Computed values

Task: estimate the optB88-vdW result for V2Cu (space group Fmmm) (+1.6% biaxial strain in the (001) plane).
Answer: theoretical bandgap 0.00 eV

Task: estimate the evGW0@r²SCAN result for PbSr3S4 (space group P4/mmm, no. 123).
Answer: theoretical minimum vertical band gap 2.255 eV

Q: What does r2SCAN give for In2Cu4TiSc (space group I4mm, no. 107)?
A: The density is 7.474 g cm⁻³, the average nearest-neighbor distance ⟨dNN⟩ is 2.670 Å, the lattice parameter a is 6.406 Å and the lattice parameter c is 12.49 Å.

Task: estimate the HSE06+D3(BJ) result for CoFeSe (space group P-3m1, no. 164).
Answer: theoretical bandgap 0.00 eV

Q: What does LDA give for ZnCu2SiS2Se2 (space group Fmm2, no. 42) (under 4 GPa)?
A: The hole effective mass (harmonic mean over directions) is 0.392 m₀.

Task: estimate the MACE-MPA-0 (machine-learned potential) result for Hf2PbSrO6 (space group Pmma, no. 51) (Pmma configuration, 67% heteroatomic pairs).
Answer: maximum phonon frequency at Γ (simulation cell) 765.4 1/cm and relative energy vs. Imm2 ordering 6.083 meV atom⁻¹

Q: What does PET-OMAD-S (machine-learned potential) give for Hf2CN (space group C2/m, no. 12)?
A: The formation enthalpy is -1.55 eV per atom.

Task: estimate the r2SCAN result for Ni8Al (space group I4/mmm) (on the lattice of Cr8Al).
Answer: magnetization M 0.37 Bohr magnetons per atom